Simulation summary

According to r2SCAN+rVV10, the reaction Mo(CO)6 → Mo(CO)5* + CO* at a full inhibitor layer of thiophene (bound by thiophene → C4H3S* + ½ H2; 3.9 per nm²), less one molecule per cell, on bare TiN(100) surface (1.78 nm² cell) (remark: the inhibitors move aside, over an unknown barrier) has a Bader charge of the reacting Mo atom at the transition state of 1.39 e and a Bader charge of the reacting C atom at the transition state of 0.84 e.
At the r2SCAN+rVV10 level, the reaction [C6H5N]H* + LaCp3 → [C6H5N]La(C5H5)2* + CpH (LaCp3 = tris(cyclopentadienyl)lanthanum) at a full inhibitor layer of aniline (bound by aniline + OH* → C6H6N* + H2O; 4.2 per nm²), less one molecule per cell, on amorphous HfO2 with 6.7×10¹⁴ OH/cm² (1.19 nm² cell) (remark: one patch of a glass that a learned potential made) shows a Bader charge of the reacting N atom at the transition state of -1.42 e, a Bader charge of the reacting H atom at the transition state of 0.20 e, a Bader charge of the reacting La atom at the transition state of 1.91 e and a Bader charge of the reacting C atom at the transition state of -0.18 e.
At the rev-vdW-DF2//r2SCAN+rVV10 level, H2 adsorbed on a full inhibitor layer of acetic acid (bound by AcOH → C2H3O2* + ½ H2; 5.2 per nm²) on clean distorted cubic-phase TaN(100) (1.54 nm² cell) (remark: r2SCAN+rVV10 missed its lab check on layers' densities and losses; the ideal slab's distortion is peculiar to this cell) shows a molecular adsorption energy (negative if bound) of -0.05 eV.
According to r2SCAN+rVV10, H2O adsorbed on a full inhibitor layer of 2,2,6,6-tetramethyl-3,5-heptanedione (enol) (bound by Hthd + NH2* → C11H19O2* + NH3; 1.7 per nm²) on non-crystalline Si3N4 with 4.3 surface NH2 and 4.3 surface NH per square nanometer (1.16 nm² cell) (remark: one patch of a glass that a learned potential made; the slab has a lower form) has a shortest distance from the molecule's H to the surface's O of 1.73 Å, a shortest distance from the molecule's O to the surface's H of 1.95 Å and a net Bader charge of the adsorbed molecule of -0.01 e.